First-principles data

We ran r2SCAN+rVV10 on MgCd3Pd6Si2 (#160) (remark: doubtful: it includes the strain energy of another functional's geometry) and found that its excess enthalpy over a mechanical mixture of R-3m Mg2Pd3Si and R-3m Cd2Pd3Si is -3.408 meV per atom.